Computed values

formula  case  theory  remark  adsorption energy (negative if bound) [eV]
tBuNH2 adsorbed on amorphous SiO2 with 4.1 OH per nm²  coverage 0.69 per nm², intact  r2SCAN+rVV10  this method missed its lab check; one small patch, and a learned potential made the glass; the surface is metastable, as it has a lower form; at best metastable, as a reacted form is lower in r2SCAN+rVV10  -1.24
W(NtBu)2(NMe2)2 adsorbed on fluorinated α-Al2O3(0001), with 15.3 bridging F per nm²  coverage 0.73 per nm², intact  rev-vdW-DF2//r2SCAN+rVV10  not checked against measurements  -0.61
HCl on a Si(100)-(2×1) slab whose dimers each hold one OH and one H, with all OH on the same side of the row  coverage 0.85 per nm², intact  CCSD(T)-corrected RPA+rSE//r2SCAN+rVV10  not checked against measurements  -0.43